Computed values

With r2SCAN meta-GGA, we obtain for RhRuScSi (space group F-43m, cubic) a permittivity at 633 nm (ε1) of 8.7 and a permittivity at 633 nm (ε2) of 22.
Calculations on Ba2LaPt (space group Amm2, orthorhombic) with r2SCAN+rVV10 yield a states at Fermi level with spin-orbit coupling of 0.81 per eV per atom.
With HSE06 hybrid DFT, we obtain for Na2CO3 (space group P63/mmc) a calculated band gap of 5.13 eV.
With r2SCAN meta-GGA, we obtain for AsRuTi (space group P-62m, hexagonal) a quadrupole coupling size (Ru) of 34.0 MHz and a highest NQR line (Ru) of 9.36 MHz.
Calculations on SrZn5 (space group Cmcm, orthorhombic) with r2SCAN meta-GGA yield a field gradient Vzz (Sr) of 3.04 ×10²¹ V/m², a field gradient's asymmetry (Sr) of 0.22, a quadrupole coupling size (Sr) of 22.4 MHz and a highest NQR line (Sr) of 3.72 MHz.
With r2SCAN meta-GGA, we obtain for F6NaRhTl2 (space group Fm-3m, cubic) an elastic constant (C11) of 95.1 GPa, an elastic constant (C12) of 30.9 GPa and an elastic constant (C44) of 18.2 GPa.
Calculations on Pt5Zn6 (space group Immm) with r2SCAN meta-GGA yield an electrons per atom (filled shells, Pt 5d) of 9.3, a band centre from the Fermi level (filled shells, Pt 5d) of -3.60 eV, an electrons per atom (filled shells, Zn 3d) of 10 and a band centre from the Fermi level (filled shells, Zn 3d) of -7.50 eV.
With r2SCAN meta-GGA, we obtain for Ag4In2LaMg (space group R-3m, rhombohedral) an energy of formation of -0.26 eV per atom.